Computed values

PBE gives Sc2GeSiO7 (Cm) a mean atomic volume of 12.3 Å^3/atom. rigid-ion Morse (force field) gives ZrTiO4 (R-3m) a mean atomic volume of 10.5 Å^3/atom. MACE-MPA-0 (machine-learned potential) gives InGaAl2O6 (P-3m1) a mean atomic volume of 10.5 Å^3/atom. PBE gives InAlO₃ (R32, rhombohedral) ((112̄0) in-plane biaxial strain of -1.5%) a mean atomic volume of 10.7 Å^3/atom.